Simulation summary

[PBE0-D3(BJ)//ωB97X-D3(BJ)] gas-phase dissociative ionization e⁻ + AlCl2(iPr-amd) → AlCl2 + iPr-amd⁺ (rearranged) + 2 e⁻, iPr-amd: N,N'-diisopropylacetamidinato (remark: not checked against measurements): thermochemical threshold E_th(0 K) = 10.88 eV